the reaction IrO(CH2CHCHCH2)* → Ir(CH2CHCHCH2)* + O* on Ir(100) by harmonic transition-state theory on rev-vdW-DF2 (remark: this method missed its lab check on barriers) → log10(k1/s⁻¹), forward step, T = 200 °C 5.9, log10(k1/s⁻¹), forward step, T = 300 °C 7.1, log10(k1/s⁻¹), forward step, T = 400 °C 7.9, log10 of the reverse reaction rate per site in s⁻¹ at unit coverages and 300 °C 5.9
the reaction SiHCl3* → SiCl3* + H* on Rh(100) by harmonic transition-state theory on rev-vdW-DF2 (remark: this method missed its lab check on barriers; it probably has a faster way to split; the saddle is mainly another motion than the bond's breaking) → log10(k1/s⁻¹), forward step, T = 200 °C 10.8, log10(k1/s⁻¹), forward step, T = 300 °C 11.0, log10(k1/s⁻¹), forward step, T = 400 °C 11.2, log10 of the reverse reaction rate per site in s⁻¹ at unit coverages and 300 °C -5.8, reactive sticking coefficient at 300 °C (log10) -0.2
reaction Ru(cod)(CO)3* + O* → Ru(CO)3* + cyclo[CH(O)CH2CH2CHCHCH2CH2CH]* on Ru(0001) precovered with 7.5 O per nm², 1.59 nm² cell, cod: 1,5-cyclooctadiene by harmonic transition-state theory on RPBE//rev-vdW-DF2 (remark: a ligand is bound by another atom than usual; the barrier may be far too high, as the path may not begin at the reactant's lowest pose; the path's real top is probably higher; only an estimate, as no saddle converged; may be too fast, as any rise to the separated fragments isn't counted) → log10 of the forward reaction rate per site in s⁻¹ at unit coverages and 200 °C -17.5, log10 of the forward reaction rate per site in s⁻¹ at unit coverages and 300 °C -11.7, log10 of the forward reaction rate per site in s⁻¹ at unit coverages and 400 °C -7.6
reaction Mo(PhEt)2* → Mo(cyclo[C(CHCH3)CHCHCHCHCH])(PhEt)* + H* on Mo(110) precovered with 9.1 H per nm², 1.75 nm² cell, PhEt: ethylbenzene by harmonic transition-state theory on rev-vdW-DF2 (remark: this method missed its lab check on clean surfaces' barriers; may be too fast, as any rise to the separated fragments isn't counted) → log10(k1/s⁻¹), forward step, T = 200 °C 11.1